{"compound": "Ru5Si3", "space_group": "Pbam", "method": "r²SCAN", "Ru 4d electron count per atom (filled states)": 7.4, "DOS-weighted average of E − EF over occupied Ru 4d states [eV]": -2.77, "Si 3p electron count per atom (filled states)": 2.6, "DOS-weighted average of E − EF over occupied Si 3p states [eV]": -4.56}